Calculated properties

Within r2SCAN, the (10-1) surface plane of V6SiC3 (P21/m) is found to have a surface energy γ of 2.27 J/m².
Mg2SCl2 (P-3m1) was studied in the RPA on parting layers (on PBEsol's orbitals, with r2SCAN+rVV10's spacing and relaxation), where its RPA exfoliation energy equals 8.4 meV/Å^2.
Within r2SCAN, Ti12Ga8SiN3 (R32) (spin-restricted) is found to have a density of 5.88 g/cm^3, a cohesive energy per atom of 4.92 eV atom⁻¹ and a N(E_F) of 0.756 per eV per atom.
A neutral O vacancy in Ga3O3(AsO4) (R3m) was studied in r2SCAN, where its ΔM_tot per vacancy equals 0.00 Bohr magnetons.
Within r2SCAN, LaCr2B6 (Immm) is found to have a density of 5.85 g/cm^3, an E_hull (compound itself excluded from the hull) of 28 meV per atom, a cohesive energy per atom of 5.85 eV atom⁻¹ and a N(E_F) of 0.32 per eV per atom.
Within r2SCAN, WSi (P213) is found to have a shear elastic modulus of 141 GPa and a Young's modulus of 356 GPa.
Sc5Au2Sb (I4/mcm) was studied in r2SCAN, where its incompressibility equals 81 GPa.
Within HSE06, KCdSb (P63/mmc) is found to have a calculated minimum vertical gap between the valence and conduction bands of 0.83 eV and a calculated band-gap energy (incl. SOC) of 0.61 eV.
Within derived from r2SCAN, and from the RPA on the lowest face (on RPBE's orbitals, with r2SCAN's relaxation), D022 TaNi3 is found to have a shear modulus times atomic spacing, normalized by the random-phase approximation (RPA) surface energy of 8.7.
Measurements on K2TiCl6 (Fm-3m) find a density of 2.4 g/cm³ (298 K). Within r2SCAN+rVV10, vacancy-ordered double perovskite potassium hexachlorotitanate is found to have a density of 2.48 g/cm^3, an E_hull (compound itself excluded from the hull) of -80 meV per atom and a cohesive energy per atom of 3.78 eV atom⁻¹.
Within r2SCAN, MgTa2Pd9 (I4/mmm) is found to have an enthalpy of formation of -0.48 eV atom⁻¹.
Ba3WN4 (Pbca) was studied in HSE06, where its calculated minimum vertical gap between the valence and conduction bands equals 2.93 eV.
Sr8MnHf7N16 (C2/m) was studied in r2SCANh, where its enthalpy of formation equals -1.44 eV atom⁻¹.
Within r2SCAN, interstitial Ne in Nb5N6 (P63/mcm) is found to have a binding energy E_b of one inserted Ne atom of -2.44 eV, a relaxation volume Ω_rel of an interstitial neon atom of 5.8 Å^3 and a ΔM_tot of the cell on adding one Ne atom of 0.00 Bohr magnetons.
Within r2SCANh, Hf8Ge(CN2)15N2 (P1) is found to have a volume of 16.3 Å^3/atom.
Within r2SCAN, the (11-23) surface plane of Y2Al3Si (R-3m) is found to have an E_vac − E_F of 3.61 eV.
TiAlSi (Cmcm) (spin-restricted) was studied in r2SCAN, where its enthalpy of formation equals -0.50 eV atom⁻¹.
AcAlO3 (Pm-3m) was studied in G₀W₀@r2SCAN, where its calculated G0W0 band gap equals 6.24 eV.
Within r2SCAN, Rb2NaYCl6 (Fm-3m) is found to have an enthalpy of formation of -2.42 eV atom⁻¹.
indium vanadate-I was studied in HSE06, of the electrons alone, at long wavelengths, where its n_max − n_min equals 0.008 and its refraction index equals 1.906.
MnMo7S16 (Amm2) was studied in r2SCAN+rVV10, where its volume equals 17.9 Å^3/atom.
La7LuNb24O72 (P1) (no spin) was studied in r2SCAN, where its density equals 5.18 g/cm^3 and its cohesive energy per atom equals 6.87 eV atom⁻¹.
Sc2Co3Si (P63/mmc) was studied in r2SCAN+rVV10, where its shear elastic modulus equals 67 GPa and its Young's modulus equals 173 GPa.
Within r2SCAN, a neutral Ni monovacancy in NiAsO4 (I41md) is found to have a ΔM_tot per vacancy of -4 Bohr magnetons.